Computed values

the second transition state in the aqueous cleavage of the Si-N bond of Si(NH2)3-NH2 (a cluster model of silicon nitride) by HF with H3O⁺ (3 further explicit waters, etchant at 1 mol/L, its parts already together, associative path; at this point: H transfer) was studied in B3LYP-D4/C-PCM, where its Si-N bond distance (bond to the leaving group) equals 1.878 angstrom and its imag. freq. (abs. value) equals 392 1/cm. Within B3LYP-D4/C-PCM, the eighth transition state in the aqueous cleavage of the Si-N bond of Si(NH2)2(OH)-NHSiH3 (a cluster model of silicon nitride) by water (helped by H3PO4) (3 further explicit waters, etchant at 1 mol/L, associative path; at this point: Si-N breaks) is found to have a Si-N bond distance (bond to the leaving group) of 2.475 angstrom and an imag. freq. (abs. value) of 164 1/cm. Within B3LYP-D4/C-PCM, the second intermediate in the aqueous cleavage of the Si-N bond of Si(NHSiH3)2(OH)-NHSiH3 (a cluster model of silicon nitride) by OH⁻ with N(CH3)4⁺ (3 further explicit waters, etchant at 1 mol/L, its parts already together, associative path; at this point: adduct) is found to have a Si-N bond distance (bond to the leaving group) of 2.049 angstrom. Within B3LYP-D4/C-PCM, the third transition state in the aqueous cleavage of the Si-N bond of Si(OH)3-NHCH3 (a cluster model of SiCN) by F⁻ (3 further explicit waters, etchant at 1 mol/L, associative path; at this point: H transfer) is found to have a Si-N bond distance (bond to the leaving group) of 2.010 angstrom and an imag. freq. (abs. value) of 743 1/cm. Within B3LYP-D4/C-PCM, the first intermediate in the aqueous cleavage of the Si-N bond of SiH(NH2)2-NHSiH3 (a cluster model of hydrogen-rich nitride or polysilazane) by HF2⁻ (3 further explicit waters, etchant at 1 mol/L, associative path; at this point: adduct) is found to have a Si-N bond distance (bond to the leaving group) of 1.738 angstrom, a length of the new Si-F bond of 1.735 angstrom and an angle subtended at the central atom by the added group and the leaving group of 91 degrees. the seventh intermediate in the aqueous cleavage of the Si-N bond of Si(NH2)2F-NHSiH3 (a cluster model of silicon nitride) by water (helped by H2SO4) (3 further explicit waters, etchant at 1 mol/L, its parts already together, associative path; at this point: adduct) was studied in B3LYP-D4/C-PCM, where its Si-N bond distance (bond to the leaving group) equals 1.938 angstrom. the second transition state in the aqueous cleavage of the Si-N bond of Si(NH2)(OH)2-NHSiH3 (a cluster model of silicon nitride) by water (3 further explicit waters, in pure water, associative path; at this point: H transfer) was studied in B3LYP-D4/C-PCM, where its Si-N bond distance (bond to the leaving group) equals 1.897 angstrom and its imag. freq. (abs. value) equals 981 1/cm. Within B3LYP-D4/C-PCM, the fourth transition state in the aqueous cleavage of the Si-N bond of SiF3-N(SiH3)2 (a cluster model of silicon nitride) by F⁻ (3 further explicit waters, etchant at 1 mol/L, associative path; at this point: Si-N breaks) is found to have a Si-N bond distance (bond to the leaving group) of 2.788 angstrom and an imag. freq. (abs. value) of 48 1/cm. the intermediate in the aqueous cleavage of the Si-N bond of Si(CH3)(OH)2-NHSiH3 (a cluster model of SiCN) by water (3 further explicit waters, in pure water, associative path; at this point: adduct) was studied in B3LYP-D4/C-PCM, where its Si-N bond distance (bond to the leaving group) equals 2.003 angstrom. the second intermediate in the aqueous cleavage of the Si-N bond of Si(NH2)3-N(SiH3)2 (a cluster model of silicon nitride) by HF with HCl (3 further explicit waters, etchant at 1 mol/L, its parts already together, associative path; at this point: adduct) was studied in B3LYP-D4/C-PCM, where its Si-N bond distance (bond to the leaving group) equals 1.756 angstrom, its length of the new Si-O bond equals 1.647 angstrom and its angle subtended at the central atom by the added group and the leaving group equals 114 degrees. Within B3LYP-D4/C-PCM, the first transition state in the aqueous cleavage of the Si-N bond of SiH-NH at a corner of the cage Si4(NH)6, whose other corners bear H (a cluster model of silicon nitride) by HF (3 further explicit waters, etchant at 1 mol/L, associative path; at this point: Si-F forms) is found to have a Si-N bond distance (bond to the leaving group) of 1.891 angstrom, an imag. freq. (abs. value) of 132 1/cm, a length of the forming Si–F bond of 2.272 angstrom and an angle between the forming bond and the leaving-group bond of 77 degrees. the gas-phase reaction Si(CH3)3(NHSi(CH3)3) + SiH3NHSiH3 → Si(CH3)3(N(SiH3)2) + Si(CH3)3(NH2) (second reactant: a molecular model of an imide bridge; surface modeled: silicon nitride) was studied in ωB97X-D3(BJ), where its r(Si–N) for the bond formed in the first product equals 1.75 angstrom, its Mayer bond order of the new Si-N bond in the first product equals 0.99, its Si Hirshfeld charge (reaction site, first product) equals 0.43 e, its newly formed H–N bond distance in product 2 equals 1.01 angstrom and its Mayer bond order between the newly bonded H and N atoms in the second product equals 0.95.